DFT results

Within DD-RSH-CAM, C3H5N5 [P2_1/c] (pressurized to 2 GPa) is found to have a calculated smallest direct gap of 6.799 eV.
GaAl3BP5 [R3m] (+1% biaxial strain in the (10-10) plane, other dimensions held) was studied in GW (G₀W₀@PBEsol), where its calculated smallest direct gap equals 1.713 eV.
AlCuIn4Te8 [P-42m] was studied in r2SCAN, where its calculated smallest direct gap equals 0.723 eV.
C3Ge2 [C2/m] (lattice fixed to that of Si2C3) was studied in PBEsol, where its calculated smallest direct gap equals 0.509 eV.
Within r2SCAN+D3(BJ), SrCaSb4O8 [Cm] is found to have a calculated smallest direct gap of 3.429 eV.
Within r2SCAN, ordered In0.8Al0.2P0.6Sb0.4 [Imm2] is found to have a calculated smallest direct gap of 0.445 eV.
Within PBE0, ordered InP0.8Sb0.2 [I-4m2] ([001] axis strained uniaxially by -1.5%) is found to have a calculated smallest direct gap of 1.369 eV.
Within SCAN, Rh4P4Se3S [R3] is found to have a calculated smallest direct gap of 1.794 eV.
AuPbTeF [P4/nmm] was studied in RS-DDH, where its calculated smallest direct gap equals 1.096 eV.
Within PBEsol, beryllia [P4_2/mnm] is found to have a calculated smallest direct gap of 7.139 eV. Measurements on BeO (P63mc) find a band gap of 10.6 eV.
Within HSE06@PBE, AsBaCdF [P4/nmm] (lattice fixed to that of BaCdSbF) is found to have a calculated smallest direct gap of 1.397 eV.
Bi2O4Sr [R-3m] was studied in HSE06+D3, where its calculated smallest direct gap equals 3.850 eV, its elastic constant C11 equals 120.6 GPa, its elastic constant C12 equals 98.45 GPa, its elastic constant C13 equals 13.41 GPa, its elastic constant C33 equals 31.64 GPa and its elastic constant C44 equals 0.24 GPa.